Simulation summary

| crystal | case | theory | remark | activation free energy at 80 °C (largest rise from the reactants or any earlier minimum) [kJ mol⁻¹] | base-10 logarithm of the per-bond Eyring rate in s⁻¹ at 80 °C and an etchant concentration of 1 mol L⁻¹ |
|---|---|---|---|---|---|
| oxidation of the Si–Ge bond in the SiGe cluster model SiH(GeH$_3$)(SiH$_3$)-GeH$_3$ by H$_2$O$_2$ in aqueous solution | 3 extra explicit H2O, [etchant] = 1 M, multistep oxidation pathway | ωB97M-V/SMD//B3LYP-D4 | this method missed its lab check; the change with temperature is unreliable; ωB97M-V's barriers for Ge and SiGe are far above those from measured etch rates | 151.0 | -9.5 |